Computed values

Ga₃Rh in Cmcm, axes a < c < b by r²SCAN -> unit-cell edge length a 3.287 angstrom, cell length b 9.070 angstrom, c-axis lattice parameter 8.359 angstrom
wurtzite AlN with Hf on 6.25% of the cation sites and compensating vacancies on 2.08% of the cation sites, (0001) film at +1% biaxial strain, one quasi-random Al44Hf3N48 cell by r2SCAN+rVV10 (remark: not checked against measurements) -> cell parameter a 3.170 angstrom, c-axis lattice parameter 4.960 angstrom